DFT results

With r2SCAN+D3(BJ), we obtain for PtHfS4 [P-3m1] a cell volume per atom of 20.5 Å3/atom. Calculations on hexagonal close-packed Ir with MS2 yield a near-Fermi-level density of states (DOS, window half-width ≈ 0.2 eV) of 1.173 states/eV per atom. Calculations on MnK2Cl4Br2 [I4/mmm] ((001) plane strained biaxially by +2.4%, remaining dimensions unchanged) with DFT-LDA yield a magnetic moment per atom of 0.33 μB/atom. Calculations on Ga2Ca5BaO2 [I4/mmm] with HSE06 hybrid DFT yield a cell volume per atom of 23.6 Å3/atom.